According to DD-r2SCAN, the Al_C–Si_C pair in diamond (carbon) (in its lowest form at each charge) has a minimum eigenvalue of the elastic dipole tensor P(q = +1), electron chemical potential at the VBM (positive for a defect that expands the host) of 14.3 eV, a median eigenvalue of P_ij for q = +1 and E_F = E_v (positive = lattice expansion) of 59.6 eV and a highest elastic dipole principal value for the defect with charge +1, Fermi level at the top of the valence band (expansion positive) of 59.6 eV. According to hybrid DFT (HSE06), the S_N–S_N pair in boron nitride (BN) (space group #216) (in its lowest form at each charge) (remark: not checked against measurements) has a lowest eigenvalue of the elastic dipole tensor in charge state 0 (positive for lattice expansion) of 47.4 eV, an intermediate eigenvalue of the elastic dipole tensor in charge state 0 (positive for lattice expansion) of 55.1 eV and a P_1 in the 0 charge state (elastic dipole principal values ordered P_1 ≥ P_2 ≥ P_3, positive for dilatation of the crystal) of 58.6 eV. According to DD-r2SCAN, the Mg_Hf–Si_Hf pair in monoclinic hafnium dioxide (in its lowest form at each charge) (remark: not checked against measurements) has a minimum eigenvalue of the elastic dipole tensor P(q = -2), electron chemical potential at the VBM (positive for a defect that expands the host) of -10.5 eV, a median eigenvalue of P_ij for q = -2 and E_F = E_v (positive = lattice expansion) of 1.7 eV and a highest elastic dipole principal value for the defect with charge -2, Fermi level at the top of the valence band (expansion positive) of 9.8 eV. At the DD-r2SCAN level, Si on In's site next to a vacancy of In in CuAu-I ordered InGaAs2 (space group P-4m2) (an ordered alloy, in its lowest form at each charge) (remark: not checked against measurements) shows a minimum eigenvalue of the elastic dipole tensor P(q = -1), electron chemical potential at the VBM (positive for a defect that expands the host) of -23.4 eV, a median eigenvalue of P_ij for q = -1 and E_F = E_v (positive = lattice expansion) of -13.9 eV and a highest elastic dipole principal value for the defect with charge -1, Fermi level at the top of the valence band (expansion positive) of -13.4 eV. At the HSEsol level, the Ge_Al–Mg_Al pair in aluminum nitride (AlN) (in its lowest form at each charge) (remark: not checked against measurements) shows a lowest eigenvalue of the elastic dipole tensor in charge state 0 (positive for lattice expansion) of 6.0 eV, an intermediate eigenvalue of the elastic dipole tensor in charge state 0 (positive for lattice expansion) of 6.5 eV and a P_1 in the 0 charge state (elastic dipole principal values ordered P_1 ≥ P_2 ≥ P_3, positive for dilatation of the crystal) of 7.2 eV. At the DD-r2SCAN level, Au_Ga in gallium(III) phosphide (GaP) (in its lowest form at each charge) (remark: not checked against measurements) shows a minimum eigenvalue of the elastic dipole tensor P(q = -1), electron chemical potential at the VBM (positive for a defect that expands the host) of -2.7 eV, a median eigenvalue of P_ij for q = -1 and E_F = E_v (positive = lattice expansion) of 3.4 eV and a highest elastic dipole principal value for the defect with charge -1, Fermi level at the top of the valence band (expansion positive) of 3.4 eV. According to hybrid DFT (HSE06), a vacancy of Te in ZnTe (space group F-43m) (in its lowest form at each charge) (remark: not checked against measurements) has a lowest eigenvalue of the elastic dipole tensor in charge state 0 (positive for lattice expansion) of -8.4 eV, an intermediate eigenvalue of the elastic dipole tensor in charge state 0 (positive for lattice expansion) of -1.9 eV and a P_1 in the 0 charge state (elastic dipole principal values ordered P_1 ≥ P_2 ≥ P_3, positive for dilatation of the crystal) of -1.0 eV. According to hybrid DFT (HSE06), P on Si's site next to a vacancy of Si in α-quartz SiO2 (space group P3221) (in its lowest form at each charge) (remark: depends on the cell's size; the supercell may bias an open shell's anisotropy; not checked against measurements) has a minimum eigenvalue of the elastic dipole tensor P(q = +1), electron chemical potential at the VBM (positive for a defect that expands the host) of -30.5 eV, a median eigenvalue of P_ij for q = +1 and E_F = E_v (positive = lattice expansion) of -2.3 eV and a highest elastic dipole principal value for the defect with charge +1, Fermi level at the top of the valence band (expansion positive) of 9.6 eV. According to hybrid DFT (HSE06), the Zn_Cu–H_i pair in dicopper oxide (Cu2O) (space group #224) (in its lowest form at each charge) (remark: the supercell may bias an open shell's anisotropy; not checked against measurements) has a minimum eigenvalue of the elastic dipole tensor P(q = -1), electron chemical potential at the VBM (positive for a defect that expands the host) of -3.8 eV, a median eigenvalue of P_ij for q = -1 and E_F = E_v (positive = lattice expansion) of -2.0 eV and a highest elastic dipole principal value for the defect with charge -1, Fermi level at the top of the valence band (expansion positive) of 1.5 eV. At the hybrid DFT (HSE06) level, the Be_Si–O_C pair in 4H-silicon carbide (in its lowest form at each charge) (remark: not checked against measurements) shows a lowest eigenvalue of the elastic dipole tensor in charge state 0 (positive for lattice expansion) of -7.3 eV, an intermediate eigenvalue of the elastic dipole tensor in charge state 0 (positive for lattice expansion) of -6.3 eV and a P_1 in the 0 charge state (elastic dipole principal values ordered P_1 ≥ P_2 ≥ P_3, positive for dilatation of the crystal) of 2.1 eV. At the hybrid DFT (HSE06) level, the B_Si–Ti_Hf pair in hafnium orthosilicate (HfSiO4) (space group #141) (in its lowest form at each charge) (remark: not checked against measurements) shows a minimum eigenvalue of the elastic dipole tensor P(q = -1), electron chemical potential at the VBM (positive for a defect that expands the host) of -16.5 eV, a median eigenvalue of P_ij for q = -1 and E_F = E_v (positive = lattice expansion) of -16.2 eV and a highest elastic dipole principal value for the defect with charge -1, Fermi level at the top of the valence band (expansion positive) of -16.1 eV. At the hybrid DFT (HSE06) level, the Cl_O–Ge_Al pair in corundum (aluminium oxide) (in its lowest form at each charge) (remark: not checked against measurements) shows a minimum eigenvalue of the elastic dipole tensor P(q = -2), electron chemical potential at the VBM (positive for a defect that expands the host) of 32.6 eV, a median eigenvalue of P_ij for q = -2 and E_F = E_v (positive = lattice expansion) of 54.9 eV and a highest elastic dipole principal value for the defect with charge -2, Fermi level at the top of the valence band (expansion positive) of 62.5 eV. At the hybrid DFT (HSE06) level, Mo on In's site next to interstitial O in bixbyite In2O3 (space group Ia-3) (in its lowest form at each charge) (remark: not checked against measurements) shows a minimum eigenvalue of the elastic dipole tensor P(q = +1), electron chemical potential at the VBM (positive for a defect that expands the host) of -2.2 eV, a median eigenvalue of P_ij for q = +1 and E_F = E_v (positive = lattice expansion) of 3.3 eV and a highest elastic dipole principal value for the defect with charge +1, Fermi level at the top of the valence band (expansion positive) of 6.0 eV. According to hybrid DFT (HSE06), the Hf_La–O_i pair in A-type lanthanum(III) oxide (in its lowest form at each charge) (remark: the supercell may bias an open shell's anisotropy; not checked against measurements) has a minimum eigenvalue of the elastic dipole tensor P(q = +2), electron chemical potential at the VBM (positive for a defect that expands the host) of -1.6 eV, a median eigenvalue of P_ij for q = +2 and E_F = E_v (positive = lattice expansion) of 3.1 eV and a highest elastic dipole principal value for the defect with charge +2, Fermi level at the top of the valence band (expansion positive) of 10.5 eV. At the DFT (r2SCAN) level, the Be_Ga–V_Ga pair in gallium(III) nitride (GaN) (in its lowest form at each charge) (remark: not checked against measurements) shows a minimum eigenvalue of the elastic dipole tensor P(q = -2), electron chemical potential at the VBM (positive for a defect that expands the host) of -8.7 eV, a median eigenvalue of P_ij for q = -2 and E_F = E_v (positive = lattice expansion) of -5.7 eV and a highest elastic dipole principal value for the defect with charge -2, Fermi level at the top of the valence band (expansion positive) of -1.0 eV. According to hybrid DFT (HSE06), the C_O–Sr_Zr pair in m-zirconium oxide (in its lowest form at each charge) (remark: not checked against measurements) has a minimum eigenvalue of the elastic dipole tensor P(q = +2), electron chemical potential at the VBM (positive for a defect that expands the host) of 11.7 eV, a median eigenvalue of P_ij for q = +2 and E_F = E_v (positive = lattice expansion) of 22.0 eV and a highest elastic dipole principal value for the defect with charge +2, Fermi level at the top of the valence band (expansion positive) of 26.4 eV. At the DFT (r2SCAN) level, the S_Ge–H_i pair in germanium (Ge) (in its lowest form at each charge) shows a minimum eigenvalue of the elastic dipole tensor P(q = +1), electron chemical potential at the VBM (positive for a defect that expands the host) of 0.9 eV, a median eigenvalue of P_ij for q = +1 and E_F = E_v (positive = lattice expansion) of 0.9 eV and a highest elastic dipole principal value for the defect with charge +1, Fermi level at the top of the valence band (expansion positive) of 13.2 eV. At the hybrid DFT (HSE06) level, the S_O–O_i pair in monoclinic gallia (in its lowest form at each charge) (remark: the pair may not be bound; not checked against measurements) shows a minimum eigenvalue of the elastic dipole tensor P(q = -2), electron chemical potential at the VBM (positive for a defect that expands the host) of 31.4 eV, a median eigenvalue of P_ij for q = -2 and E_F = E_v (positive = lattice expansion) of 36.3 eV and a highest elastic dipole principal value for the defect with charge -2, Fermi level at the top of the valence band (expansion positive) of 40.5 eV. According to hybrid DFT (HSE06), B on Si's site next to S on Si's site in diamond cubic Si (space group Fd-3m) (in its lowest form at each charge) has a lowest eigenvalue of the elastic dipole tensor in charge state 0 (positive for lattice expansion) of -12.3 eV, an intermediate eigenvalue of the elastic dipole tensor in charge state 0 (positive for lattice expansion) of -12.3 eV and a P_1 in the 0 charge state (elastic dipole principal values ordered P_1 ≥ P_2 ≥ P_3, positive for dilatation of the crystal) of 1.2 eV. At the hybrid DFT (HSE06) level, the Si_Al–V_O pair in rhombohedral lanthanum aluminum oxide (space group #167) (in its lowest form at each charge) (remark: rough, as the host's stress is far from linear; the pair may not be bound; the supercell may bias an open shell's anisotropy; not checked against measurements) shows a minimum eigenvalue of the elastic dipole tensor P(q = +2), electron chemical potential at the VBM (positive for a defect that expands the host) of -6.7 eV, a median eigenvalue of P_ij for q = +2 and E_F = E_v (positive = lattice expansion) of -3.0 eV and a highest elastic dipole principal value for the defect with charge +2, Fermi level at the top of the valence band (expansion positive) of -2.0 eV. According to DD-r2SCAN, Re_Mg in magnesia (MgO) (in its lowest form at each charge) (remark: the supercell may bias an open shell's anisotropy; not checked against measurements) has a minimum eigenvalue of the elastic dipole tensor P(q = +1), electron chemical potential at the VBM (positive for a defect that expands the host) of 3.1 eV, a median eigenvalue of P_ij for q = +1 and E_F = E_v (positive = lattice expansion) of 5.0 eV and a highest elastic dipole principal value for the defect with charge +1, Fermi level at the top of the valence band (expansion positive) of 5.0 eV. According to DFT (r2SCAN), P_i in C-type scandium(III) oxide (in the lowest form on its migration path) (remark: a rival form or path lies close; not checked against measurements) has a minimum eigenvalue of the elastic dipole tensor P(q = -1), electron chemical potential at the VBM (positive for a defect that expands the host) of 8.2 eV, a median eigenvalue of P_ij for q = -1 and E_F = E_v (positive = lattice expansion) of 19.0 eV and a highest elastic dipole principal value for the defect with charge -1, Fermi level at the top of the valence band (expansion positive) of 33.6 eV. At the DD-r2SCAN level, the C_N–Ge_Si pair in β-silicon nitride (in its lowest form at each charge) (remark: not checked against measurements) shows a minimum eigenvalue of the elastic dipole tensor P(q = +1), electron chemical potential at the VBM (positive for a defect that expands the host) of -7.0 eV, a median eigenvalue of P_ij for q = +1 and E_F = E_v (positive = lattice expansion) of 14.5 eV and a highest elastic dipole principal value for the defect with charge +1, Fermi level at the top of the valence band (expansion positive) of 15.8 eV. At the DD-r2SCAN level, the In_Zn–N_O pair in zinc(II) oxide (ZnO) (in its lowest form at each charge) (remark: not checked against measurements) shows a lowest eigenvalue of the elastic dipole tensor in charge state 0 (positive for lattice expansion) of 6.9 eV, an intermediate eigenvalue of the elastic dipole tensor in charge state 0 (positive for lattice expansion) of 7.7 eV and a P_1 in the 0 charge state (elastic dipole principal values ordered P_1 ≥ P_2 ≥ P_3, positive for dilatation of the crystal) of 7.7 eV.